wurtzite GaN with Lu on 16.7% of the cation sites ((0001) film at -1% biaxial strain, one quasi-random Ga40Lu8N48 cell) was studied in DFT-PBEsol (remark: the same calculation in r2SCAN+rVV10 missed its lab check), where its ε_∞ perpendicular to c equals 6.08 and its electronic dielectric constant along [0001] equals 6.29.